crystal, symmetry, case, theory, remark, result
Zn5Sr, Pnma, "r2SCAN-relaxed structure, b < c < a", PBEsol + Boltzmann transport with a constant mean free path, not checked against measurements, "orbital magnetoresistance with the field perpendicular to the current (three-axis average, field × mean free path = 100 T nm) 5.6 %; orbital magnetoresistance with the field perpendicular to the current (three-axis average, field × mean free path = 1000 T nm) 99 %; longitudinal orbital MR ratio [ρ(B) − ρ(0)]/ρ(0) at Bℓ = 100 T nm, three-axis mean 3.1 %; longitudinal orbital MR ratio [ρ(B) − ρ(0)]/ρ(0) at Bℓ = 1000 T nm, three-axis mean 40 %"
tetragonal Nb5Ge3, -, structure optimized with r2SCAN, LAK + Boltzmann transport with a constant relaxation time, the same calculation in r2SCAN missed its lab check on Hall coefficients for a constant mean free path, ordinary low-field Hall coefficient R_H for B ∥ a at 295 K (negative for electrons) -11.4 ×10⁻¹⁰ m³/C; normal Hall coefficient at 295 K in a weak magnetic field parallel to c (negative for n-type conduction) -6.03 ×10⁻¹⁰ m³/C; direction-averaged ordinary low-field Hall coefficient R_H at 295 K (negative for electrons) -9.60 ×10⁻¹⁰ m³/C
gas-phase ion-pair formation e⁻ + Hnacnac → CH3NC(CH3)CHCCH3⁺ (rearranged) + NHMe⁻ + e⁻, -, "parent molecule: N,N'-dimethyl-2,4-pentanediimine (enamine)", PBE0-D3(BJ)//ωB97X-D3(BJ), not checked against measurements, thermochemical onset at 0 K 9.23 eV
low-density amorphous InGaZnO4 (5.24 g/cm³), -, "O atom (bonded to 2 In, 1 Ga and 1 Zn; 3.41 Å from the defect) at interstitial H (charge +1; as a hydroxyl; nearest metals Ga at 2.4 Å, Zn at 2.5 Å, In at 2.9 Å, Zn at 2.9 Å and Zn at 3.0 Å)", r2SCAN, such values missed their lab check; a learned potential made the glass; includes a lasting rearrangement of the glass, C_Q (e²qQ/h) of ¹⁷O 2.08 MHz; asymmetry parameter of the nuclear quadrupole interaction 0.78
"aqueous conversion of [Co(H2NSO3)(H2O)5]⁺ (octahedral, quartet, ligand bound by 1 amide N) to [Co(H2NSO3)(H2O)4]⁺ (octahedral, quartet, ligand bound by 1 amide N and 1 sulfuryl O)", -, "balanced by liquid water; ligand, in any protonation state: sulfamate", LC-ωPBE-D3(BJ)/SMD//B3LYP-D4 with no outer waters, not checked against measurements, standard-state Gibbs free energy change (25 °C) 8.1 kJ/mol
Ag(111)–Ir(111) junction of two fcc metals, -, "bottom layer named first, 12:13 surface-cell coincidence, residual strain ≤ 1.3%, close-packed rows at 16° to those of the preceding crystal", r2SCAN, an idealized interface, d_interlayer (bottom Ag/top Ir) 2.41 Å; minimum Ag-Ir distance between the bottom Ag layer and the top Ir layer 2.84 Å
amorphous SiO2 with an OH coverage of 4.1 nm⁻², -, "etch step (*O)Si(OH)3 + H2O(g) + H2O(g) → *OH + H2O(g) + Si(OH)4(g) (H2O breaking the last Si-O back bond, with a second H2O as the proton's relay; once the site has reacted with 1 H2O), site with one Si atom initially bonded to four O atoms (1.61, 1.62, 1.63, 1.64 Å), 1.45 nm² surface cell", r²SCAN+rVV10, "one patch of a glass that a learned potential made; one site of one small amorphous model; the surface is metastable, as it has a lower form", "length of the O–H bond formed in the reaction, in the product geometry 0.96 Å"
amorphous In2O3, -, "O atom (bonded to 4 In at 2.17 to 2.49 Å), defect-free, quenched sample 2", r²SCAN with semicore states, such values missed their lab check; a learned potential made the glass, C_Q (e²qQ/h) of ¹⁷O 1.53 MHz
(001) superlattice composed of the perovskites SrTiO3 and BaTiO3, -, "repeating sequence of 1 then 1 cation planes, unstressed cell", LDA, not checked against measurements, "energy of formation from the perovskites, 0.5 SrTiO3 + 0.5 BaTiO3 10.4 meV per formula unit"
dissociation of adsorbed CF into C* and F* on W(110), -, -, harmonic transition-state theory on optB88-vdW//rev-vdW-DF2, the same calculation in rev-vdW-DF2 missed its lab check on barriers, "base-10 logarithm of the forward reaction rate constant in s⁻¹ at 200 °C 5.6; base-10 logarithm of the forward reaction rate constant in s⁻¹ at 300 °C 6.9; base-10 logarithm of the forward reaction rate constant in s⁻¹ at 400 °C 7.8; log₁₀(k_−1/s⁻¹), reverse step, per site with θ = 1 for each reacting adsorbate, T = 300 °C -4.9"
formation of MoBr2* and O* from MoOBr2* on the Mo/N-terminated β-Mo2N(001) slab, -, -, harmonic transition-state theory on RPBE//rev-vdW-DF2, -, "base-10 logarithm of the forward reaction rate constant in s⁻¹ at 200 °C 4.7; base-10 logarithm of the forward reaction rate constant in s⁻¹ at 300 °C 6.1; base-10 logarithm of the forward reaction rate constant in s⁻¹ at 400 °C 7.1; log₁₀(k_−1/s⁻¹), reverse step, per site with θ = 1 for each reacting adsorbate, T = 300 °C 8.8"
gaseous SnCl4(OMe2), -, name: tetrachloro(dimethyl ether)tin, binary-encounter-Bethe (BEB) theory on Hartree-Fock orbitals with an ωB97M-V threshold, not checked against measurements, total EI cross section (100 eV) 21.3 Å²; total EI cross section (200 eV) 16.7 Å²; total EI cross section (500 eV) 9.73 Å²; total EI cross section (1000 eV) 5.87 Å²
amorphous Ta2O5 with 4.7 OH/nm², -, "bis(acetylacetonato)dioxomolybdenum adsorbed, 10 Pa gas pressure, 1.27 nm² cell", transition-state theory on r²SCAN+rVV10, not checked against measurements; one patch of a glass that a learned potential made; the slab has a lower form, "log10 θ_mol,eq (fractional, non-reactive) at 250 °C -0.2"
the reaction MoO2I2* → MoOI2* + O* on Mo(321), -, -, harmonic transition-state theory on r²SCAN+rVV10//rev-vdW-DF2, the same calculation in rev-vdW-DF2 missed its lab check on barriers; a bond is so stretched that an adsorbate may be little more than its pieces; it probably has a faster way to split; further bonds break past the saddle, "log₁₀(k_−1/s⁻¹), reverse step, per site with θ = 1 for each reacting adsorbate, T = 300 °C 4.1"
tungsten disilicide, I4/mmm, Ni replacing Si, r2SCAN, -, Ω_rel (supercell size: 225 sites) 0.1 Å3; separation between the defect atom and its nearest Si neighbour 2.44 Å; off-center displacement of the Ni defect atom 0.06 Å; Bader charge on the Ni point-defect atom -0.33 e
[Ta(C6H5O)(OH)4(H2O)] species in an aqueous medium, -, "octahedral, singlet, ligand bound by 1 phenolic O; ligand, in any protonation state: phenolate", B3LYP-D4/C-PCM with 12 explicit outer waters, -, mean bond length from Ta to the ligand's phenolic O 1.965 Å; mean tantalum–oxygen distance for coordinated OH⁻ 1.967 Å; mean bond length ⟨Ta–O_w⟩ 2.247 Å; number of hydrogen bonds donated to outer-sphere water molecules 6; number of HOH···solute hydrogen bonds from the outer waters 4
intralayer Pd interstitial in free-standing monolayer 2H-WSe2, -, -, r²SCAN+rVV10, the same atoms are lower as another defect; such values missed their lab check, (2+/+) charge transition level above the VBM -0.40 eV; (2+/+) charge transition level below the CBM 2.10 eV; vacuum-referenced (+2/+1) charge transition level -5.74 eV; (+/0) charge transition level above the VBM 0.46 eV; (+/0) charge transition level below the CBM 1.24 eV; vacuum-referenced (+1/0) charge transition level -4.88 eV
hydroxylated m-ZrO2(-111) with 4.5 × 10¹⁴ bridging OH/cm², -, "reaction OH* + AcOH → OAc* + H2O (AcOH = acetic acid), 10 Pa gas pressure, 1.33 nm² cell", transition-state theory on ωB97M-V//r²SCAN+rVV10, r2SCAN+rVV10 missed its lab check on sticking probabilities; an upper limit; includes a rearrangement of the surface; no saddle was found; the product isn't quite the equation's, "log10 of the net rate per site in s⁻¹ at 150 °C, for this reaction in the absence of competing ones 4.5; log10 of the net rate per site in s⁻¹ at 250 °C, for this reaction in the absence of competing ones 4.5; log10 of the net rate per site in s⁻¹ at 350 °C, for this reaction in the absence of competing ones 4.4; log10 of the net rate per site in s⁻¹ at 450 °C, for this reaction in the absence of competing ones 4.4"
gaseous SnCl4(PH3), -, name: tetrachloro(phosphine)tin, binary-encounter-Bethe (BEB) theory on Hartree-Fock orbitals with an ωB97M-V threshold, not checked against measurements, total EI cross section (12 eV) 0.209 Å²; total EI cross section (15 eV) 2.19 Å²; total EI cross section (20 eV) 7.18 Å²; total EI cross section (30 eV) 13.8 Å²; total EI cross section (50 eV) 18.9 Å²; total EI cross section (70 eV) 19.6 Å²
gas-phase reaction InH2(OiPr) → InH2(OH) + propene, -, -, r²SCAN-D4//PBE0-D3(BJ), not checked against measurements, single-step enthalpy barrier at 298 K 233.5 kJ/mol
reaction HfCl3(NCO)(g) → HfCl3(g) + NCO(g), -, -, B2GP-PLYP-D3(BJ)//ωB97X-D3(BJ), not checked against measurements, energy required to break the bond at T = 0 K 5.62 eV
H-terminated Si0.5Ge0.5(100)-(2×1) (one H per dimer atom), -, "reaction PH3 → PH2* + H* (opening one of the surface's Si-Ge bonds), simulation cell cross-section 1.22 nm²", HSE06-D3(BJ)//r²SCAN+rVV10, not checked against measurements; one random arrangement of the alloy, adsorbed-product state energy with respect to the isolated reactants -0.34 eV
"HfO2:(Sc,Ta) in the polar Pca2₁ phase, on 3.12% and 3.12% of cation sites respectively", -, "stress-free cell, one SQS of composition Hf30ScTaO64, uniform +P to -P reversal, polar ↔ spacer layers", LDA, not checked against measurements, "barrier height for polarization switching 128.3 meV per formula unit; relative energy of the reversed state (initial state = 0, dopants not redistributed) -0.1 meV per formula unit; c-axis spontaneous polarization, half the polarization change on switching 57.0 μC/cm²"
a free-standing (112) film of 8 cation layers cut from tetragonal (P42/nmc) HfO2, -, "indexed on a 3.6 × 3.6 × 5.2 Å cell, with 1 × (O replaced by NH) on each face per 36 Å² cell", HSE06 on r²SCAN+rVV10 geometries, not checked against measurements; it may have no barrier to the lower form; sensitive to the arrangement of H; only metastable; the k-mesh can miss a band edge, electron affinity measured from the bulk E_C to the mean of the two surface vacuum levels 1.79 eV
V, Im-3m, "interstitial N, most stable site, N next to 6 V, N taken from N2 gas", RPBE on rescaled r²SCAN geometries, "the same calculation in r2SCAN missed its lab check on heats of solution; run without spin, though r2SCAN would give the crystal moments", solution energy without ZPE correction -2.46 eV; E_sol incl. r2SCAN ZPE -2.42 eV
"Ce-substituted ZrO2 (monoclinic, P21/c) with a Ce cation fraction of 6.25%", -, "on a (001) polar-phase template at -2% epitaxial strain, in its own energetically favored orientation, one Zr30Ce2O64 quasirandom configuration", r²SCAN+rVV10, not checked against measurements, "orientationally averaged static dielectric constant, clamped cell 19.7; out-of-plane static dielectric constant (constant strain, long axis parallel to the film normal, twofold axis perpendicular to it) 16.9; ε_∞ (mean) 5.03; lowest principal clamped static permittivity ε^S 16.7; intermediate principal static dielectric constant at constant strain 20.6; largest principal low-frequency dielectric constant, clamped (fixed strain) 21.7"
beta-gallium oxide, -, "Nb replacing Ga, 4i lattice site, nearest-neighbour shell of 6 O atoms, mean separation 2.00 Å", HSE06, a lower state may be missing; less sure for a partly filled d or f shell; the host's gap may be too narrow, (2+/+) charge transition level above the VBM 3.03 eV; (2+/+) charge transition level below the CBM 1.20 eV
CsCl-type HgLu, -, structure optimized with r2SCAN, LAK + Boltzmann transport with a constant mean free path, not checked against measurements, "orbital magnetoresistance with the field perpendicular to the current (three-axis average, field × mean free path = 100 T nm) 1.1 %; orbital magnetoresistance with the field perpendicular to the current (three-axis average, field × mean free path = 1000 T nm) 24 %; longitudinal orbital MR ratio [ρ(B) − ρ(0)]/ρ(0) at Bℓ = 100 T nm, three-axis mean 0.19 %; longitudinal orbital MR ratio [ρ(B) − ρ(0)]/ρ(0) at Bℓ = 1000 T nm, three-axis mean 3.6 %"
the sublimation 2 In(C4H7)3(s) → In2C24H42(g) (C4H7 has SMILES C=C([CH2-])C), -, "chain structure, space group P21/c, 4 formula units per primitive cell", PBE0-D4//rev-vdW-DF2, the same calculation in rev-vdW-DF2 missed its lab check on differences between like compounds, "static sublimation energy without vibrational contributions 182.0 kJ/mol; ΔH_subl at 298 K (est., static energy less 2RT) 177.1 kJ/mol"
shorted thin-film capacitor of wurtzite-structured Al0.67Sc0.33N(0001) with Zr-terminated ZrN(111) as top and bottom electrodes, -, "ZrN in the rock-salt structure constrained to the film's in-plane cell, ordered alloy 8 cationic layers thick with minority cations along zigzag chains, one domain, sharp interfaces, polarization directed away from the electrode next to the first layer", r²SCAN+rVV10, not checked against measurements, out-of-plane polar cation–anion displacement in cation layer 1 0.51 Å; out-of-plane polar cation–anion displacement in cation layer 2 0.49 Å; out-of-plane polar cation–anion displacement in cation layer 3 0.49 Å; out-of-plane polar cation–anion displacement in cation layer 4 0.49 Å; out-of-plane polar cation–anion displacement in cation layer 5 0.49 Å; out-of-plane polar cation–anion displacement in cation layer 6 0.49 Å
non-crystalline In–Ga–Zn oxide with [In]:[Ga]:[Zn] = 10:1:1, -, "In atom (bonded to 5 O; 2.98 Å from the defect) at an O vacancy (charge 0; the missing O was bonded to 3 In; nearest metals In at 1.5 Å, In at 1.9 Å, In at 2.6 Å, In at 3.0 Å and In at 3.5 Å)", r2SCAN, not checked against measurements; a learned potential made the glass; with the core hole its sign may differ, initial-state ΔBE(In 1s) vs. the In mean in the defect-free film 0.16 eV; initial-state chemical shift of the In 1s XPS binding energy from the same atom's defect-free value 0.04 eV
amorphous In-Ga-Zn oxide (In:Ga:Zn = 2:1:1), -, "O atom (bonded to 2 In, 1 Ga and 1 Zn; 3.28 Å from the defect) at interstitial H (charge -1; as a hydroxyl; nearest metals Zn at 2.5 Å, Zn at 2.6 Å, In at 2.6 Å, In at 2.8 Å and Ga at 2.8 Å)", LAK on r²SCAN geometries, "such values missed their lab check; a learned potential made the glass; metals trap two of the electrons, and in HSE06 such forms are almost never as stable as charge +1; includes a lasting rearrangement of the glass", C_Q (e²qQ/h) of ¹⁷O -1.94 MHz